Crystal	Space group	System	Theory	Remark	top zone-centre optical mode [cm-1]
ordered chalcopyrite ZnSnP2	-	under uniaxial strain of +1.6% in the [001] direction, other dimensions fixed	PBEsol	without LO-TO splitting	342
TiPt2S2Se4	P3m1	-1.5% biaxial strain in the (0001) plane, other dimensions held	r²SCAN+D3(BJ)	without LO-TO splitting	347
Ga2AlNSb2	P3m1	-	LDA	without LO-TO splitting	589
HfZrCoNi	Amm2	-2% (001) biaxial strain	PET-OMat-S (machine-learned potential)	without LO-TO splitting	222
Li2LuYSe4	P2/m	-	PET-MAD-S 1.6 (machine-learned potential)	without LO-TO splitting	266
Cr2Rh	Fd-3m	-	LDA	without LO-TO splitting	302
ZnLuNO	Pmma	-	r²SCAN+D4	without LO-TO splitting	556
CaTiPt2Ga	I-4m2	-	PET-MAD-S 1.6 (machine-learned potential)	without LO-TO splitting	267
CsTlGeCl5Br	Imm2	-	r²SCAN	without LO-TO splitting	300
Zr3PtRh2Zn3	P-62m	-	PET-OMat-S (machine-learned potential)	without LO-TO splitting	215
Ag2ZnSnSTe3	Cm	-	PET-OMat-S (machine-learned potential)	without LO-TO splitting	264
damiaoite (PtIn2)	-	shear strain of +1.5% between the [110] and [001] directions	HSEsol	without LO-TO splitting	147